| Compound | Symmetry | Case | Functional | Isotropic ¹³C hyperfine coupling a [MHz] | Axial ¹³C hyperfine coupling b (A∥ = a + 2b) [MHz] | Net spin on the atom (in its Voronoi cell) [electrons] | Net s spin on the atom (in its PAW sphere) [electrons] | Net p spin on the atom (in its PAW sphere) [electrons] |
|---|---|---|---|---|---|---|---|---|
| 3C-silicon carbide | F-43m, cubic | Be_Si, 3C polytype, charge 0, spin 1, about C2v symmetry, nucleus: C with 3 Si at 1.87 Å and 1 Be at 2.11 Å, with the most spin, mean of 2 alike | HSE06 hybrid DFT | 29.4 | 22.0 | 0.484 | 0.017 | 0.260 |